Cu2ZnGaTe4 [I-4] by HSEsol => near-Fermi-level density of states (DOS, window half-width ≈ 0.2 eV) 0.381 states/eV per atom
Cu2NiSn [R3m], at 7.5 gigapascals by GGA-PBEsol => near-Fermi-level density of states (DOS, window half-width ≈ 0.2 eV) 0.395 states/eV per atom
In2GaP2As [Immm], at 5 gigapascals by WC => near-Fermi-level density of states (DOS, window half-width ≈ 0.2 eV) 0.506 states/eV per atom
HfPd2In [P4/mmm], -1.5% axial strain in the [100] direction by HSEsol => near-Fermi-level density of states (DOS, window half-width ≈ 0.2 eV) 0.344 states/eV per atom, ⟨v_F⟩ 5.415 10⁵ m/s, energy relative to the unstrained structure 0.820 meV/atom, uniaxial tensile stress (negative in compression) -1.373 GPa
A15 V3Au, -1% axial strain in the [001] direction by MS-PBEl => near-Fermi-level density of states (DOS, window half-width ≈ 0.2 eV) 1.571 states/eV per atom, energy relative to the unstrained structure 1.330 meV/atom, uniaxial tensile stress (negative in compression) -2.809 GPa
PdNb2S6 [C2/m], (010) plane strained biaxially by +1.2% by r²SCAN => near-Fermi-level density of states (DOS, window half-width ≈ 0.2 eV) 0.147 states/eV per atom
WMoIrCu [Pmm2], -1% uniaxial strain along [010] by GGA-PBEsol => near-Fermi-level density of states (DOS, window half-width ≈ 0.2 eV) 0.671 states/eV per atom, ⟨v_F⟩ 4.104 10⁵ m/s, energy relative to the unstrained structure 1.996 meV/atom, uniaxial tensile stress (negative in compression) -4.535 GPa
Sc5OsPd4 [P4/mmm] by HSE => near-Fermi-level density of states (DOS, window half-width ≈ 0.2 eV) 0.411 states/eV per atom
BeHgCuSe3 [Imm2], on the lattice of BeHgCuS3 by GGA-PBEsol => near-Fermi-level density of states (DOS, window half-width ≈ 0.2 eV) 0.284 states/eV per atom
infinite-layer SrCuO2 [P4/mmm], -1.2% biaxial strain in the (100) plane by WC => near-Fermi-level density of states (DOS, window half-width ≈ 0.2 eV) 0.180 states/eV per atom, ⟨v_F⟩ 6.699 10⁵ m/s
1T-PdTe2, (10-10) plane strained biaxially by -3% by r²SCAN => near-Fermi-level density of states (DOS, window half-width ≈ 0.2 eV) 0.457 states/eV per atom, ⟨v_F⟩ 6.861 10⁵ m/s, mean in-plane stress (negative in compression) -2.768 GPa
Zr6ZnBi2 [P-62m] by SOGGA11 => near-Fermi-level density of states (DOS, window half-width ≈ 0.2 eV) 0.638 states/eV per atom